Q: What does r²SCAN give for a (010) slab of VCsSSe2 [P-1] (t_film = 6.6 Å)?
A: The average nearest-neighbor distance is 2.520 angstrom, the vertical distance between the film's topmost and bottommost nuclei is 5.502 angstrom and the shortest nearest-neighbor distance is 2.220 angstrom.

Task: estimate the N12-SX result for a freestanding sheet of InYSe3 [P3m1] (1-layer-thick film) (remark: doubtful).
Answer: electron affinity χ 6.09 eV

Q: What does SevenNet-l3i5 (machine-learned potential) give for a (110) slab of Pt5Ru [P4/mmm] (t_film = 5.8 Å)?
A: The surface energy per unit area is 1.73 J/m^2.

Task: estimate the MS-B86bl result for ordered TiTa0.5Nb0.5C [P3m1] (remark: doubtful: it includes the strain energy of another functional's geometry).
Answer: formation energy -0.60 eV/atom

Task: estimate the optB88-vdW result for a (110) slab of VTa8 [I4/mmm] (t_film = 13.8 Å).
Answer: WF 5.09 eV

Q: What does r2SCAN-L give for PtSnS3Se [Cm]?
A: The theoretical minimum direct band gap is 1.483 eV.

Q: What does LAK give for Al9NiTi2Pt3 [R3]?
A: The electronic density of states near the Fermi level (within about 0.4 eV) is 0.444 states/eV per atom.

Q: What does r²SCAN give for a neutral tin interstitial (Sn_i) in Sn5La8P [I-4] (calculated in a cell of 28 atoms)?
A: The maximum host-atom displacement is 0.310 angstrom.

Q: What does MACE-MPA-0 (machine-learned potential) give for a neutral neodymium monovacancy (V_Nd) in PbFCl-type NdSeF (relative to the pure elements, supercell of 24 atoms)?
A: The defect formation enthalpy ΔH_f is 6.32 eV.

Q: What does r2SCAN+D3(BJ)-ATM give for Al2CuRu3 [P-3m1]?
A: The electronic density of states near the Fermi level (within about 0.2 eV) is 1.027 states/eV per atom.

Q: What does PET-MAD-S 1.6 (machine-learned potential) give for a (100) slab of In6Y [P4/nbm] (t_film = 9.8 Å)?
A: The surface energy per unit area is 0.64 J/m^2.

Task: estimate the HISS result for a neutral gold monovacancy (V_Au) in Cu2AuPd5 [I4/mmm] (calculated in a cell of 32 atoms).
Answer: electronic density of states near the Fermi level (within about 0.4 eV) 0.473 states/eV per atom

Q: What does DFT-LDA give for a freestanding sheet of CdCl2-type CdBr2 [R-3m] (thickness of 2 layers)?
A: The electron affinity χ is 4.57 eV.

Q: What does r2SCAN+rVV10 give for neutral interstitial nitrogen (N_i) in In6SrBa4 [P-6m2] (relative to the pure elements, supercell of 33 atoms)?
A: The defect formation enthalpy ΔH_f is -0.82 eV.

Task: estimate the HISS result for CdK2Cl4 [C2/m].
Answer: theoretical minimum direct band gap 6.059 eV

Q: What does GGA-PBEsol give for ordered In0.75Ga0.25As [Amm2]?
A: The bulk modulus B_0 is 53 GPa.